DFT results

When rhombohedral Na5H4F [#166] (+1% equibiaxial strain in (0001), other strain components zero) is calculated with vdW-DF, the reciprocal of the direction-averaged inverse hole effective mass is 2.523 m₀, the strain energy per atom is 0.591 meV/atom and the ⟨σ∥⟩ (tension positive) is 0.648 GPa.